Calculated properties

gaseous GeMe3Et, name: ethyltrimethylgermane by CCSD(T)//ωB97X-D3(BJ) (remark: not checked against measurements) => vertical ionization energy 9.74 eV, adiabatic ionization energy 8.66 eV
bare tetragonal SrTiO3(001), SrO-ended, ordered monolayer of the sulfonic acid C8H18O3S (R-SO3H → RSO3* + H*, R = octyl, H* on a surface anion), 4.95 molecules per nm², 3 per cell by r2SCAN+rVV10 on rev-vdW-DF2 geometries (remark: not checked against measurements) => reaction energy per molecule (from the uncoated surface and the gas, negative if favourable) -3.31 eV
the reaction HfH(cyclo[CCHCHCHCH])CpCl* → HfH(cyclo[CCHCHCHCH])(Cp)* + Cl* on Hf/N-terminated HfN(100) by rev-vdW-DF2 (remark: this method missed its lab check) => activation barrier from the adsorbed reactant 0.27 eV
layered hexagonal phase of GaN containing zinc at 8.33% and germanium at 8.33% of the cation sites, constrained to stay flat, stress-free, one quasi-random Ga40Zn4Ge4N48 cell by r2SCAN+rVV10 => mean Bader charge of Ga 1.70 e, mean Bader charge of Zn 1.14 e, mean Bader charge of Ge 2.12 e, mean Bader charge of N -1.69 e
Cd adatom on a free-standing 1H-WS2 monolayer with two neighbouring V_S2 column vacancies, top and bottom S missing in each by r2SCAN+rVV10 (remark: not checked against measurements) => barrier to pass through the sheet from where it lands 3.07 eV
reaction Ru(Me-amd)2(CO)2* → Ru(Me-amd)(CO)2* + Me-amd* on Ru(0001) precovered with 7.5 O per nm², 1.59 nm² cell, Me-amd: N,N'-dimethylacetamidinate by RPBE//rev-vdW-DF2 (remark: the barrier may be far too high, as the path may not begin at the reactant's lowest pose; the clean surface was searched harder than the layer; it binds differently on the clean surface) => energy of the transition state less that on the clean surface, both relative to the gas 2.78 eV
Sn-doped GaSb (F-43m, 5.5×10²⁰ cm⁻³, 3.12% of Ga sites substituted), periodic array of neutral dopants, at the undoped r2SCAN+rVV10 lattice by DFT-r2SCAN (remark: rough, as the carriers share unlike valleys) => mean linear lattice strain if the cell were freed 0.377 %, linear lattice strain per dopant density 6.87 Å³
AlP:Mg (F-43m, [Mg] = 1.5×10²¹ cm⁻³, 6.25% of the Al sublattice), periodic array of neutral dopants, at the undoped r2SCAN lattice, no spin-orbit coupling by HSE06 on r2SCAN geometries (remark: not checked against measurements) => Fermi level below the valence band edge 0.172 eV, Fermi level below the conduction band edge 2.402 eV
the intermediate in the aqueous cleavage of the Si-O bond of Si(CH=CH2)(CH3)2-OSiH3 (a cluster model of a silylated oxide or low-k film) by HF, 3 further explicit waters, etchant at 1 mol/L, associative path; at this point: adduct by B3LYP-D4/C-PCM => Si-O distance (bond to the leaving group) 1.827 Å, Si-F distance (new bond) 1.947 Å, angle between the new bond and the bond to the leaving group 172 degrees
reaction Rh(Me-amd)(CO)2* → Rh(CO)2* + Me-amd* on Rh(111) precovered with 11.4 Al per nm², 1.57 nm² cell, Me-amd: N,N'-dimethylacetamidinate by RPBE//rev-vdW-DF2 (remark: the surface itself rearranges; the layer rearranges into a higher form than its reference, and a lower one may exist; an adsorbed state may be short-lived; it may split as it lands; the layer has a lower arrangement that the search missed; the search may have missed a lower arrangement of the layer; no saddle, as the path falls straight to the products; the top lies below the separated reactants or products) => energy of the proposed path's top above the adsorbed reactant -0.38 eV
m-HfO2(001), aminated, with bridging NH2 and bridging OH densities of 3.8 and 3.8 per nm² respectively, band of the symmetric N-H stretch of NH2 bonded to two Hf (one mode per cell) at the reacting site before the step N-H* + SiMe3(NMe2) → N-SiMe3* + HNMe2, 1.1 nm² cell by rev-vdW-DF2 (remark: such values missed their lab check in r2SCAN+rVV10) => harmonic wavenumber 3378 cm-1
SnS-type monolayer of SnGeS2 (Ge and S above, Sn and S below), relaxed from a polar start by DFT-PBEsol (remark: not checked against measurements) => valence band maximum relative to the vacuum above -4.896 eV, conduction band minimum relative to the vacuum above -3.640 eV
Ir(100): cyclo[C(CH2CH3)(O)CHCCHCH]* → cyclo[C(CH2CH3)(O)CHCCCH]* + H* by RPBE//rev-vdW-DF2 (remark: not checked against measurements) => reaction energy (each species adsorbed separately) -0.05 eV
Au 5-atom cluster supported on TiN(111) with a complete F layer occupying the next layer of N sites, lowest form found, unreacted with the surface by DFT-PBEsol (remark: the same calculation in r2SCAN+rVV10 missed its lab check; a larger cell may hold a lower, longer shape; rests on an intact structure that is metastable against reacting with the surface; an idealized termination) => energy to split into adsorbed clusters of 3 and 2 atoms 2.53 eV
P21/c ZrO2 with 3.12% of the cations replaced by Si and 3.12% by Sn, stress-free, one quasi-random Zr30SiSnO64 cell by DFT-HSE06 (remark: not checked against measurements) => theoretical band gap (counting any defect levels) 5.27 eV
wurtzite CaO with 8 Zn on Ca sites in a 16-formula-unit supercell, one quasi-random cell, stress-free by r2SCAN+rVV10 (remark: not checked against measurements; the wurtzite cell's phonons weren't tested) => energy relative to the rock-salt phase 73.1 meV per formula unit
HfF4 (100) surface, ligand transfer F* + SiCl3(CH3) → Cl* + SiFCl2(CH3), which hands Cl to a top Hf atom (originally bonded to 6 F), 1.52 nm² cell by r2SCAN+rVV10 => Bader charge of the reacting Hf atom at the transition state 2.89 e, Bader charge of the reacting F atom at the transition state -0.81 e, Bader charge of the reacting Si atom at the transition state 2.94 e, Bader charge of the reacting Cl atom at the transition state -0.65 e
clean Si(111) 2×2 adatom structure, reaction SiCl4(g) → SiCl3* + Cl* (dissociative adsorption; SiCl3 goes to the Si rest atom and Cl to the Si adatom) at an adatom and the nearest rest atom (bare Si and bare Si), 1.54 nm² cell by RPBE//r2SCAN+rVV10 (remark: not checked against measurements) => adsorption energy before reaction (negative if bound) 0.24 eV, reaction energy (from the separated reactants to the product) -1.38 eV
GaN, complex formed by an iron-for-gallium substitution and a tin-for-gallium substitution, charge +1, spin 5/2, about Cs symmetry, nucleus: Ga with 4 N at 1.94 to 1.95 Å, 3.19 Å from the atom with the most spin, mean of 2 alike by DD-PBE0 on HSE06 geometries => quadrupole coupling eQVzz/h of ⁶⁹Ga -2.69 MHz, net spin on the atom (in its Voronoi cell) 0.010 electrons
Ge interstitial in a-SiBCN with 8% H, mean over cells' lowest sites by r2SCAN+rVV10 on r2SCAN geometries (remark: not checked against measurements; the glass is a bond-switching model; the guest binds to a flaw of the glass in some cells; a charge between them is left out, as it didn't stay on the guest) => transition level above valence band (+2/0) 0.63 eV
α-cristobalite SiO2(101) surface with a single-silanol density of 4.9 nm⁻², reaction O-InEt2* + O3 → O-InEt(OOOEt)* (oxidant's insertion; following O-H* + InEt3 → O-InEt2* + C2H6; the grafted In is bonded to one O and one OH of the surface), 1.63 nm² cell by rev-vdW-DF2//r2SCAN+rVV10 (remark: not checked against measurements; an electron probably moves on adsorption; the surface has already gained unpaired spins) => adsorption energy before reaction (negative if bound) -0.72 eV
HfC (space group Fm-3m), dissolved Li, rich limits set by the pure elements or spontaneous vacancies, ignoring other compounds by RPBE on r2SCAN geometries (remark: the same calculation in r2SCAN missed its lab check) => equilibrium activation energy of diffusion by Hf vacancies, from its most stable site (Hf-rich) 10.99 eV, equilibrium activation energy of diffusion by Hf vacancies, from its most stable site (C-rich) 8.75 eV
the reaction Si3H8* → SiH3SiH2* + SiH3* on Ni/Si-terminated NiSi(111) precovered with 2.6 PF3 per nm², 1.16 nm² cell by harmonic transition-state theory on optB88-vdW//rev-vdW-DF2 (remark: the same calculation in rev-vdW-DF2 missed its lab check on clean surfaces' barriers; an adsorbed state may be short-lived; the layer rearranges into a higher form than its reference, and a lower one may exist; a lower path, on which other bonds change too, may exist) => log10 of the forward rate constant in s⁻¹ (200 °C) -1.7, log10 of the forward rate constant in s⁻¹ (300 °C) 0.5, log10 of the forward rate constant in s⁻¹ (400 °C) 2.1
alpha-Al2O3, calcium-for-aluminum substitution, charge +2, spin 3/2, about C3 symmetry, nucleus: Al with 6 O at 1.82 to 1.99 Å, 3.25 Å from the atom with the most spin, mean of 3 alike by PBEsol on HSE06 geometries (remark: the ground state is unsure) => quadrupole coupling eQVzz/h of ²⁷Al 2.80 MHz, net spin on the atom (in its Voronoi cell) -0.001 electrons
CoSi (space group P213, no. 198), bound Br–vacancy pair, with the vacancy on the Si site,, Br next to 7 Co and 6 Si, including the vacancy's formation, Br taken from HBr with release of H2, removed Si referred to the pure element by PBEsol on rescaled r2SCAN geometries (remark: not checked against measurements) => solution energy (without zero-point energy) 5.52 eV, solution energy (with zero-point energy from r2SCAN) 5.52 eV
pristine rutile GeO2(110) after adsorption of 2.8 HCl/nm², 1.07 nm² cell by r2SCAN+rVV10 (remark: sensitive to the slab's thickness) => number of broken back bonds in the cell 0
Si(001)–SiO2 interface, Si atom (bonded to 1 H at 1.69 Å and 4 Si at 2.34 to 2.54 Å; bonded to the added H; 8.0 Å into the Si from the other interface) at interstitial H (charge -1; 8.9 Å into the Si from the interface) in a stack by HSE06 ΔSCF (remark: atoms' shifts narrowly missed their lab check; one small model of the interface; the frozen core made Si's shifts 12% too large in test molecules) => core-level Si 2p binding-energy shift (relative to the mean line inside the Si without the defect) -0.45 eV
rearranged form of bare β-Si3N4(0001), after replacing 2.7 N per nm² by 3 Br each, reaction N(surface) + 3/2 Br2(g) → 3 Br(surface) + 1/2 N2(g), 1.50 nm² cell by HSE06//r2SCAN+rVV10 (remark: not checked against measurements; a rebuilt layer, which a real surface needn't reach; its edge-sharing tetrahedra may be unusually reactive) => mean reaction energy (from zero up to this coverage) -5.02 eV
amorphous indium-zinc oxide (2:1 In:Zn), O atom (bonded to 1 In and 3 Zn; 2.59 Å from the defect) at interstitial H (charge -1; as H on metal; nearest metals In at 1.8 Å, Zn at 2.2 Å, Zn at 2.5 Å, In at 2.7 Å and In at 3.0 Å) by LAK on r2SCAN geometries (remark: such values missed their lab check; a learned potential made the glass; usually not the lowest form at this charge; includes a lasting rearrangement of the glass) => quadrupole coupling C_Q of ¹⁷O 1.63 MHz
amorphous indium-gallium oxide (1:5 In:Ga), 60 Ga atoms, defect-free, quenched sample 7 by LAK on r2SCAN geometries (remark: such values missed their lab check; a learned potential made the glass) => mean size of the quadrupole coupling C_Q of ⁷¹Ga (over all) 17.0 MHz, mean size of the quadrupole coupling C_Q of ⁷¹Ga (over the 26 bonded to 4 O) 18.2 MHz, mean size of the quadrupole coupling C_Q of ⁷¹Ga (over the 29 bonded to 5 O) 16.4 MHz, mean size of the quadrupole coupling C_Q of ⁷¹Ga (over the 5 bonded to 6 O) 14.8 MHz
initially bare cubic TaN(100), then modified (added O: 5.2 per nm²), recoil ejection of N from the surface, kick along the outward normal to the N atom, which has 3 N-Ta bonds to the surface and lies 0.81 Å below the highest atom, 0.77 nm² cell at 0 K by DFT-r2SCAN (remark: not checked against measurements; r2SCAN probably overstates the slab's magnetism) => frozen-atom removal energy (to take neutral N far away with every atom frozen) 8.06 eV
Si-O bond breaking by H3PO4(aq) in SiO2 modeled as a SiF3-OSi(OH)3 cluster, 1 further explicit water, etchant at 1 mol/L, associative path by LC-ωPBE-D3(BJ)/SMD//B3LYP-D4 (remark: this method missed its lab check; no saddle was found, so a constrained structure stands in for it) => Gibbs energy of the first transition state relative to the separated reactants (Si-O forms, 25 °C) 18.0 kJ/mol